Computed values

Calculations on RbGaC2O6 (space group R-3) with SevenNet-0 (machine-learned potential) yield a bulk elastic modulus of 45 GPa.
With LAK, we obtain for Pb5HgSe6 (space group C2/m) a theoretical band gap of 0.54 eV.
With DFT-r2SCAN, we obtain for Ta3MoSiP3 (space group Amm2) a ΔH_f of -0.75 eV/atom.
Calculations on elemental fluorine (F) (space group R-3m) with r2SCAN+D3(BJ) yield a lowest optical-branch frequency at the BZ center (negative for an imaginary mode) of 16.15 cm-1.
With MACE-MPA-0 (machine-learned potential), we obtain for HgBe4S2Te3 (space group R3m) (remark: doubtful: it relaxed to a cell whose proportions differ from the given one's by over 8%) a ΔH_f of -0.39 eV/atom.
Calculations on ZrTiPbO2 (space group Cmcm) with DFT-PBEsol yield a magnetization M of 0.12 μB/atom.
Calculations on BaTiRhP2 (space group F222) with vdW-DF yield an atomic volume of 21.9 Å^3/atom.
With WC, we obtain for SnSi5 (space group I-4m2) (under 1.5 GPa) an atomic volume of 22.0 Å^3/atom.
With PET-OMat-S (machine-learned potential), we obtain for CaCu2As2 (space group P-3m1) (remark: doubtful: the cell is unstable against strain in DFT) a shear modulus (VRH average) of 25.69 GPa, a Young's modulus E in the Hill approximation of 67.69 GPa, an elastic modulus C11 of 110.4 GPa, an elastic modulus C12 of 48.57 GPa, an elastic modulus C13 of 37.75 GPa and an elastic modulus C33 of 92.31 GPa.
Calculations on MgHg4Se5 (space group I-4m2) (on the lattice of MgHg4S5) with HISS yield a theoretical lowest direct bandgap of 1.004 eV.
Calculations on BaSrGa4O8 (space group P-31m) with r2SCAN+D3(BJ)-ATM yield a conduction-band effective mass of 0.36 m_0.
Calculations on Sc2SiS (space group R-3m) with BEEF-vdW yield a ΔH_f of -1.28 eV/atom.
With DFT-PBEsol, we obtain for TiWGe (space group I4mm) a Debye temperature Θ_D from the average sound velocity of 409.2 K.
With N12, we obtain for Hf2NiS4 (space group Cm) an atomic volume of 18.1 Å^3/atom.
Calculations on Ca2Mg2AsSe2Cl (space group Imm2) with vdW-DF3-opt1 yield a theoretical band gap of 1.51 eV.
With GAM, we obtain for CsRbS (space group P42/mmc) a theoretical band gap of 1.47 eV.